{"compound": "delafossite CuGaO2", "space_group": "R-3m", "system": "Re substituting for Ga, 7.69% Re", "method": "hybrid DFT (HSE06)", "calculated electronic gap between occupied and empty levels [eV]": 0.319, "net spin magnetization integrated over the cell [μ_B]": 2, "highest spin moment of any atom [μ_B]": 1.852}